Simulation summary

Task: estimate the r²SCAN result for lead-tin yellow type I (Pb₂SnO₄) (P4₂/mbc) (for T = 600 K).
Answer: median mean free path (MFP) of heat-conducting phonons 22 nm, median group velocity of heat-carrying phonons 1.8 km/s and thermal-conductivity-weighted median phonon lifetime 12 ps

Task: estimate the r2SCAN+rVV10 result for potassium calcium bromide (KCaBr₃) (Pnma) (for T = 300 K).
Answer: median mean free path (MFP) of heat-conducting phonons 2.5 nm, median group velocity of heat-carrying phonons 1.5 km/s and thermal-conductivity-weighted median phonon lifetime 2.2 ps

Q: What does r²SCAN give for Cu2CdO4 (I41/a) (at 300 K)?
A: The median mean free path (MFP) of heat-conducting phonons is 48 nm, the median group velocity of heat-carrying phonons is 2.9 km/s and the thermal-conductivity-weighted median phonon lifetime is 15 ps.

Task: estimate the r2SCAN+rVV10 result for bismuth disulfide (BiS₂) (C2/m) (for T = 300 K).
Answer: median mean free path (MFP) of heat-conducting phonons 20 nm, median group velocity of heat-carrying phonons 1.6 km/s and thermal-conductivity-weighted median phonon lifetime 13 ps

Task: estimate the r2SCAN+rVV10 result for Ba2YInS5 (Cmc21) (at 600 K).
Answer: median mean free path (MFP) of heat-conducting phonons 11 nm, median group velocity of heat-carrying phonons 2.0 km/s and thermal-conductivity-weighted median phonon lifetime 5.4 ps

Task: estimate the r2SCAN+rVV10 result for rhenium(III) chloride (ReCl₃) (R3̄m) (for T = 300 K).
Answer: median mean free path (MFP) of heat-conducting phonons 32 nm, median group velocity of heat-carrying phonons 1.3 km/s and thermal-conductivity-weighted median phonon lifetime 18 ps

Q: What does r²SCAN give for ordered In₀.₅Ga₁.₅O₃ (P1̄) (for T = 300 K)?
A: The median mean free path (MFP) of heat-conducting phonons is 88 nm, the median group velocity of heat-carrying phonons is 3.2 km/s and the thermal-conductivity-weighted median phonon lifetime is 22 ps.

Q: What does r²SCAN give for As1 Nd1 O1 Zn1 (P4/nmm) (for T = 600 K)?
A: The median mean free path (MFP) of heat-conducting phonons is 7.6 nm, the median group velocity of heat-carrying phonons is 2.3 km/s and the thermal-conductivity-weighted median phonon lifetime is 4.0 ps.